DFT results

formula & space group & case & method & atomic volume [A^3/atom] \\
\hline
Be5STe4 & Imm2 & - & r²SCAN & 20.9 \\
V2Ti3Si4 & P21/c & +0.75% biaxial strain in the (001) plane & PET-OMat-S (machine-learned potential) & 14.7 \\
Ge$_2$Sb$_2$Se$_5$ & P$\bar{3}$m1 & ordered, space group P$\bar{3}$m1, 43% unlike pairs & rev-vdW-DF2 & 25.3 \\
MnGaSi & Pnma & - & GGA-PBEsol & 12.0 \\